First-principles data

At the DD-RSH-CAM level, Zr on Ga's site in wurtzite GaN in P63mc (remark: further charges may be stable) shows a donor level (0/+) above Ev of 3.60 eV and a donor level (0/+) below Ec of 0.03 eV.
At the r²SCAN level, a (130) slab of Sc3PN in Cmcm (terminated by P over Sc) shows a perpendicular relaxation of the outermost phosphorus atoms away from the slab's central plane of 0.05 Å.
According to CCSD(T) embedded in RPA+, C migration by the interstitial mechanism in La2O3 (hexagonal, charge -2) (remark: this method missed its lab check) has a migration barrier in the (0 0 1) plane of 1.77 eV.
According to r²SCAN, the (011) surface of Y3RuO7 in C2221 (ending in O over 2 O) has a perpendicular relaxation of the outermost oxygen atoms away from the slab's central plane of -0.03 Å.
According to r²SCAN, a tantalum–oxygen defect pair (Ta_{W}–O_{Se}) in 2H-tungsten(IV) selenide has a complex binding energy (O_{Se}^0 + Ta_{W}^- -> (O_{Se}-Ta_{W})^-, energy released on pairing) of 0.24 eV.
At the HSE level, Si on Ge's site next to a vacancy of Ge in rutile GeO2 in P42/mnm (remark: Si_Ge–v_Ge(-4) may not be converged; Si_Ge–v_Ge can rearrange into a lower defect; v_Ge(-4) may not be converged; v_Ge can rearrange into a lower defect) shows a complex binding energy (Si_{Ge}^0 + Vac_{Ge}^4- -> (Si_{Ge}-Vac_{Ge})^4-, energy released on pairing) of 0.22 eV.
At the DD-RSH-CAM level, N vacancy in beta-Si3N4 in P63/m (site 2c at 1/3 2/3 0.25) (remark: further charges may be stable) shows an emission FWHM at 300 K for hole capture in charge state 0 of 0.73 eV.
At the r2SCAN+rVV10 level, the (010) surface of C12H8Br2FeN4 in Pnnm (ending in N over H) shows an E_surf of 0.15 J/m².
At the r²SCAN level, the (221) surface of TiNb3N4 in Pm-3m (ending in TiNbN2 over Nb2N2) shows a WF of 4.41 eV.
At the DD-RSH-CAM level, an oxygen vacancy defect (Vac_{O}) in strontium cyanate (SrC2O2N2) in R3c (Wyckoff 18b, (x, y, z) = (0.17, 0.42, 0.54)) (remark: further charges may be stable) shows a double donor level (+/2+) above Ev of 1.24 eV, a double donor level (+/2+) below Ec of 6.04 eV, a donor level (0/+) above Ev of 3.17 eV, a donor level (0/+) below Ec of 4.11 eV, a transition level (2-/0) above Ev of 6.25 eV and a transition level (2-/0) below Ec of 1.04 eV.
At the r²SCAN level, a (012) slab of MnFe3B4 in Pm (terminated by 2 B over 2 Fe) shows a WF of 5.00 eV.
According to HSE, a zinc–nitrogen defect pair (Zn_{In}–N_{P}) in zinc-blende indium monophosphide has a net spin moment at charge -1 of 0 Bohr magnetons.